Compound & Space group & Method & E$_{g}$ of the adopted band structure in HSE06 with spin-orbit interaction [eV] \\
\hline
monoclinic Al1 Cd1 Cu1 Te3 & Cm & r²SCAN's bands fitted to HSE06's (with spin-orbit coupling) & 1.36 \\